transition-state theory on ωB97M-V//r²SCAN+rVV10 predicts that the reaction O-H* + MoO2Cl2 → O-MoO2Cl* + HCl at a full inhibitor layer of (dimethylamino)trimethylsilane (bound by SiMe3(NMe2) + H* → SiC3H9* + C2H7N; 2.5 per nm²) on OH-terminated α-cristobalite SiO2(101) (single silanols, 4.9 OH/nm²) (1.63 nm² cell, gas at 10 Pa) (remark: not checked against measurements; with estimated vibrations) has a Arrhenius activation energy of the reaction from the adsorbed state (400 °C) of 0.89 eV, a log10 of the rate constant of the reaction from the adsorbed state in s⁻¹ (400 °C) of 3.9, a log10 of the reverse rate constant in s⁻¹ (400 °C) of 8.4 and a log10 of the reaction probability per collision (400 °C) of -10.5.
transition-state theory on HSE06-D3(BJ)//r²SCAN+rVV10 predicts that the reaction N-H* + MoO2Cl2 → N-MoO2Cl* + HCl at a full inhibitor layer of CF3COOH (bound by CF3COOH + NH2* → C2O2F3* + NH3; 3.4 per nm²), less one molecule per cell, on a-Si3N4 with 4.3 NH2/nm² and 4.3 NH/nm² (1.16 nm² cell, gas at 10 Pa) (remark: not checked against measurements; its edge-sharing tetrahedra may be unusually reactive; one patch of a glass that a learned potential made; the slab has a lower form; with estimated vibrations) has a Arrhenius activation energy of the reaction from the adsorbed state (400 °C) of 1.03 eV, a log10 of the rate constant of the reaction from the adsorbed state in s⁻¹ (400 °C) of 5.5, a log10 of the reverse rate constant in s⁻¹ (400 °C) of 12.7 and a log10 of the reaction probability per collision (400 °C) of -4.8.
transition-state theory on r²SCAN+rVV10 predicts that the reaction HfCp(NMe2)3 → C11H22HfN3* + H* (by C-H scission; HfCp(NMe2)3 = (cyclopentadienyl)tris(dimethylamido)hafnium) at a full inhibitor layer of aniline (bound by aniline → C6H6N* + ½ H2; 1.9 per nm²) on clean Ru(0001) (1.57 nm² cell, gas at 10 Pa) (remark: not checked against measurements; with estimated vibrations) has a Arrhenius activation energy of the reaction from the adsorbed state (250 °C) of 0.33 eV, a log10 of the prefactor of the reaction from the adsorbed state in s⁻¹ (250 °C) of 8.4, a log10 of the rate constant of the reaction from the adsorbed state in s⁻¹ (250 °C) of 5.2, a log10 of the reverse rate constant in s⁻¹ (250 °C) of 4.8 and a log10 of the reaction probability per collision (250 °C) of -3.9.
transition-state theory on ωB97M-V//r²SCAN+rVV10 predicts that the reaction Mo(cht)(CO)2* + H2 → Mo(cht)(CO)2(H2) (which leaves the surface) on amorphous Al2O3 with 7.2 OH per nm², carrying the product of Mo(cht)(CO)3 → Mo(cht)(CO)2* + CO (1.11 nm² cell, gas at 10 Pa) (remark: not checked against measurements; one patch of a glass that a learned potential made; the slab has a lower form) has a Arrhenius activation energy of the reaction from the adsorbed state (250 °C) of 0.87 eV, a log10 of the rate constant of the reaction from the adsorbed state in s⁻¹ (250 °C) of 3.5, a log10 of the reverse rate constant in s⁻¹ (250 °C) of 9.0, a Arrhenius activation energy of desorption of the gaseous product (250 °C) of 0.97 eV, a log10 of the rate constant of desorption of the gaseous product in s⁻¹ (250 °C) of 9.2 and a log10 of the reaction probability per collision (250 °C) of -9.4.
transition-state theory on r²SCAN+rVV10 predicts that the reaction O-H* + MoO2Br2 → O-MoO2Br* + HBr on monoclinic ZrO2(-111), hydroxylated (4.5 bridging OH per nm²) (1.33 nm² cell, gas at 10 Pa) (remark: this method missed its lab check on sticking probabilities; includes a rearrangement of the surface; the adsorbed molecule has a nearly broken bond; with estimated vibrations) has a Arrhenius activation energy of the reaction from the adsorbed state (250 °C) of 0.52 eV, a log10 of the prefactor of the reaction from the adsorbed state in s⁻¹ (250 °C) of 11.8 and a log10 of the rate constant of the reaction from the adsorbed state in s⁻¹ (250 °C) of 6.7.
transition-state theory on optB88-vdW//r²SCAN+rVV10 gives the reaction O-H* + Mo(C6H6)2 → O-Mo(C6H6)(C6H6·H)* on a-Ta2O5 slab with 4.7 surface OH per nm² (1.27 nm² cell, gas at 10 Pa) (remark: r2SCAN+rVV10 missed its lab check on sticking probabilities; a lower path may exist; one patch of a glass that a learned potential made; the slab has a lower form) a Arrhenius activation energy of the reaction from the adsorbed state (250 °C) of 1.07 eV, a log10 of the rate constant of the reaction from the adsorbed state in s⁻¹ (250 °C) of 1.6 and a log10 of the reverse rate constant in s⁻¹ (250 °C) of 2.3.
transition-state theory on rev-vdW-DF2//r²SCAN+rVV10 predicts that the reaction SiH(NMe2)3 → Si(NMe2)3* + H* (SiH(NMe2)3 = tris(dimethylamino)silane) at a full inhibitor layer of butanethiol (bound by BuSH → C4H9* + S* + ½ H2; 2.7 per nm²) on clean W(110) (1.48 nm² cell, gas at 10 Pa) (remark: not checked against measurements; with estimated vibrations) has a Arrhenius activation energy of the reaction from the adsorbed state (250 °C) of 1.69 eV, a log10 of the rate constant of the reaction from the adsorbed state in s⁻¹ (250 °C) of -5.9, a log10 of the reverse rate constant in s⁻¹ (250 °C) of -1.5 and a log10 of the reaction probability per collision (250 °C) of -17.6.
transition-state theory on optB88-vdW//r²SCAN+rVV10 gives the reaction [C4H7O]* + HfCl4 → Cl* + [C4H7O]HfCl3* at a full inhibitor layer of butanal (bound by butanal → C4H7O* + ½ H2; 5.9 per nm²), less one molecule per cell, on clean Mo(110) (1.54 nm² cell, gas at 10 Pa) (remark: not checked against measurements; an inhibitor lifts off the surface, over an unknown barrier; an unconfirmed saddle; includes a rearrangement of the surface; the top may be a constrained point on the way into the layer; with estimated vibrations) a Arrhenius activation energy of the reaction from the adsorbed state (250 °C) of 0.65 eV, a log10 of the rate constant of the reaction from the adsorbed state in s⁻¹ (250 °C) of 6.2, a log10 of the reverse rate constant in s⁻¹ (250 °C) of 7.4 and a log10 of the forward rate per site in s⁻¹, ignoring the reverse reaction (250 °C) of -1.9.
transition-state theory on rev-vdW-DF2//r²SCAN+rVV10 gives the reaction CF3C2H4SH → C3H4F3S* + H* (by S-H scission, on the surface's metal atoms) on bare TiN(100) (1.16 nm² cell, gas at 10 Pa) (remark: this method missed its lab check on sticking probabilities; a structure isn't fully relaxed) a Arrhenius activation energy of the reaction from the adsorbed state (250 °C) of 0.47 eV, a log10 of the rate constant of the reaction from the adsorbed state in s⁻¹ (250 °C) of 8.7, a log10 of the reverse rate constant in s⁻¹ (250 °C) of 6.6 and a log10 of the reaction probability per collision (250 °C) of -2.2.
transition-state theory on HSE06-D3(BJ)//r²SCAN+rVV10 gives the reaction O-H* + Ru(EtCp)(NC4H4) → O-Ru(EtCp)* + pyrrole (Ru(EtCp)(NC4H4) = (ethylcyclopentadienyl)(pyrrolyl)ruthenium) on amorphous HfO2 with 6.7 OH per nm² (1.19 nm² cell, gas at 10 Pa) (remark: r2SCAN+rVV10 missed its lab check on sticking probabilities; one patch of a glass that a learned potential made) a Arrhenius activation energy of the reaction from the adsorbed state (250 °C) of 1.90 eV, a log10 of the rate constant of the reaction from the adsorbed state in s⁻¹ (250 °C) of -5.9, a log10 of the reverse rate constant in s⁻¹ (250 °C) of 12.6 and a log10 of the reaction probability per collision (250 °C) of -5.7.
transition-state theory on optB88-vdW//r²SCAN+rVV10 predicts that the reaction [C6H6N]* + HfCp2Cl2 → Cl* + [C6H6N]Hf(C5H5)2Cl (HfCp2Cl2 = dichlorobis(cyclopentadienyl)hafnium) at a full inhibitor layer of aniline (bound by aniline → C6H6N* + ½ H2; 5.4 per nm²) on clean Cu(111) (1.48 nm² cell, gas at 10 Pa) (remark: not checked against measurements; a higher saddle may lie on the way; a surface atom is drawn up, over an unknown barrier; an inhibitor lifts off the surface, over an unknown barrier; an unconfirmed saddle; with estimated vibrations) has a Arrhenius activation energy of the reaction from the adsorbed state (250 °C) of 1.63 eV, a log10 of the rate constant of the reaction from the adsorbed state in s⁻¹ (250 °C) of -3.1, a log10 of the reverse rate constant in s⁻¹ (250 °C) of 2.9 and a log10 of the reaction probability per collision (250 °C) of -15.9.
transition-state theory on r²SCAN+rVV10 predicts that the reaction O-H* + Ru(tmm)(CO)3 → O-Ru(CO)3(tmm·H)* (Ru(tmm)(CO)3 = tricarbonyl(trimethylenemethane)ruthenium) at a full inhibitor layer of bis(dimethylamino)dimethylsilane (bound by SiMe2(NMe2)2 + H* → SiC4H12N* + C2H7N; 2.0 per nm²), less one molecule per cell, on a-TiO2 slab with 4.1 surface OH per nm² (1.46 nm² cell, gas at 10 Pa) (remark: not checked against measurements; one patch of a glass that a learned potential made; with estimated vibrations) has a Arrhenius activation energy of the reaction from the adsorbed state (250 °C) of 1.16 eV, a log10 of the prefactor of the reaction from the adsorbed state in s⁻¹ (250 °C) of 12.8, a log10 of the rate constant of the reaction from the adsorbed state in s⁻¹ (250 °C) of 1.7, a log10 of the reverse rate constant in s⁻¹ (250 °C) of 2.4 and a log10 of the forward rate per site in s⁻¹, ignoring the reverse reaction (250 °C) of -5.3.